Calculations on Lu<sub>2</sub>O<sub>5</sub>Ti [#63] with DFT-HSE06 yield a calculated least direct gap of 4.87 eV.